Computed values

HfZr2S6 [C2/m] by r2SCAN and r2SCAN+rVV10 -> static dielectric constant κ 28